DFT results

With DFT-PBEsol, we obtain for the neutral point defect Vac_{Pd} in FePdSi₄ (space group R3̄m, rhombohedral) (24 atoms/cell) an average DOS within approximately ±0.4 eV of the Fermi level of 0.457 states/eV per atom. Calculations on HfTiV₄H₈ (space group I4̄, tetragonal) with LAK yield an average DOS within approximately ±0.4 eV of the Fermi level of 0.441 states/eV per atom. Calculations on the neutral point defect Nᵢ in cubic Laves phase CaAl₂ (24 atoms/cell) with DFT (r2SCAN) yield an average DOS within approximately ±0.4 eV of the Fermi level of 0.413 states/eV per atom. With DFT (r2SCAN), we obtain for the neutral point defect Siᵢ in Co₂NiSi₆ (space group I4/mmm, tetragonal) (45 atoms/cell) an average DOS within approximately ±0.4 eV of the Fermi level of 0.177 states/eV per atom. Calculations on the point defect Sb_{S} (site 1 of 4) in Nb₂WMoS₈ (space group P6̄m2, hexagonal) (substitution level 1/24) with rev-vdW-DF2 yield an average DOS within approximately ±0.4 eV of the Fermi level of 0.381 states/eV per atom. With WC, we obtain for the neutral point defect Vac_{Ti} in B2 TiFe (32 atoms/cell) an average DOS within approximately ±0.4 eV of the Fermi level of 0.526 states/eV per atom. With r2SCAN+rVV10, we obtain for the point defect Ba_{Sr} in Sr₂Sc₂CAs₂ (space group P6̄m2, hexagonal) (substitution level 1/8) an average DOS within approximately ±0.4 eV of the Fermi level of 0.232 states/eV per atom. With DFT-PBEsol, we obtain for the neutral point defect Vac_{O} (site 2 of 3) in TaNb₃O₈ (space group Cmmm, orthorhombic) (24 atoms/cell) an average DOS within approximately ±0.4 eV of the Fermi level of 0.291 states/eV per atom. Calculations on O substituting for P (site 3 of 3) in TaNb3AsP3 (space group Cm) (1 in 9) with r2SCAN+D3(BJ)-ATM yield an average DOS within approximately ±0.4 eV of the Fermi level of 0.236 states/eV per atom. With DFT-PBEsol, we obtain for Fe₆AsP₂ (space group P6̄, hexagonal) an average DOS within approximately ±0.4 eV of the Fermi level of 1.007 states/eV per atom, a spin polarisation near the Fermi level of -63.72 % and a max. atomic spin moment ms of 2.142 Bohr magnetons. Calculations on a neutral C-on-N antisite in TiHfCN (space group R3m) (28-atom cell) with MS2 yield an average DOS within approximately ±0.4 eV of the Fermi level of 0.272 states/eV per atom. With DFT (LDA), we obtain for the point defect In_{Ge} in Pd₂GeSi (space group Pmn2₁, orthorhombic) (x_In = 25%) an average DOS within approximately ±0.4 eV of the Fermi level of 0.270 states/eV per atom. With DFT-PBEsol, we obtain for dicalcium nitride (Ca₂N) (space group R3̄m, rhombohedral) an average DOS within approximately ±0.4 eV of the Fermi level of 0.305 states/eV per atom. Calculations on the point defect Ag_{Co} in CaF2-type cobalt disilicide (substitution level 1/8) with DFT (r2SCAN) yield an average DOS within approximately ±0.4 eV of the Fermi level of 0.258 states/eV per atom. Calculations on a neutral As vacancy in Ga2NAs (space group P3m1) (36-atom cell) with DFT (LDA) yield an average DOS within approximately ±0.4 eV of the Fermi level of 0.149 states/eV per atom. With PW91, we obtain for CsCl-type ruthenium monosilicide an average DOS within approximately ±0.4 eV of the Fermi level of 0.147 states/eV per atom.